First-principles data

We ran SCAN on CoGeNiSi (No. 31) (remark: doubtful) and found that its DOS near E$_F$ (about ±0.2 eV) is 0.304 states/eV per atom.